Simulation summary

wurtzite GaN [P63mc], Mn on Ga's site next to a vacancy of N, charge 0, spin 5/2, about Cs symmetry, nucleus: Ga with 4 N at 1.94 to 1.97 Å, 5.13 Å from the atom with the most spin; r2SCAN on HSE06 geometries (remark: the isotropic part lacks core polarization; in a test radical the isotropic part was over 25% off the all-electron value); isotropic ⁶⁹Ga hyperfine coupling a 6.44 MHz; axial ⁶⁹Ga hyperfine coupling b (A∥ = a + 2b) 0.62 MHz
monoclinic gallium sesquioxide, substitutional cadmium on the gallium site (Cd_Ga), charge 0, spin 1/2, on the Ga site with 6 O at a mean 2.00 Å, about C1 symmetry, nucleus: Ga with 6 O at 1.94 to 2.03 Å, 2.02 Å from the atom with the most spin; r2SCAN on HSE06 geometries (remark: the isotropic part lacks core polarization; in a test radical the isotropic part was over 25% off the all-electron value); isotropic ⁶⁹Ga hyperfine coupling a -42.5 MHz; axial ⁶⁹Ga hyperfine coupling b (A∥ = a + 2b) 0.17 MHz